Calculated properties

Crystal; Space group; Case; Functional; Remark; Maximum atom-resolved spin moment [μ_B]
tetragonal KNaEuNbO5; P4/nmm, no. 129; -; DFT (r2SCAN); -; 6.087
hexagonal Ba3CaRu2O9; P6_3/mmc, no. 194; -; DFT (r2SCAN); not the ground state; 1.119
orthorhombic ZnVO3; Cmcm, no. 63; -; DD-PBE0; -; 1.023
tetragonal Rb2VF2Br4; I4/mmm, no. 139; -; LDA+U; -; 1.027
monoclinic AgNiO2 (silver nickelate); C2/c, no. 15; (001) surface plane, d_slab = 7.4 Å; hybrid DFT (HSE06); -; 0.955
rhombohedral CuRhF6; R-3, no. 148; -; AM05; -; 0.686
cubic LuF3 (lutetium trifluoride); Pm-3m, no. 221; barium-for-lutetium substitution (Ba_{Lu}), 1-in-8 replacement; r2SCAN+D3(BJ)-ATM; -; 0.117
trigonal Mg4Zn11FeSe8Te8; P3m1, no. 156; -; DFT-LDA; -; 3.085
Ba2FeNbO6; Fm-3m; -; DFT (PBEsol); not the ground state; 3.916
cubic BaSr3O4; Pm-3m, no. 221; arsenic-for-oxygen substitution (As_{O}) (next to 6 Sr), 1-in-16 replacement; r2SCAN+D4; doubtful: differences from other cells or methods may come from unequal k-meshes, smearings or other settings; 0.512
trigonal ZnS (zinc(II) sulfide); P3m1, no. 156; iridium-for-zinc substitution (Ir_{Zn}) (site 5 of 8), 1-in-24 replacement; r2SCAN+rVV10; doubtful: differences from other cells or methods may come from unequal k-meshes, smearings or other settings; 1.536
monoclinic Mg5MnS6; C2/m, no. 12; bismuth-for-manganese substitution (Bi_{Mn}), 1-in-4 replacement; vdW-DF-cx; -; 4.292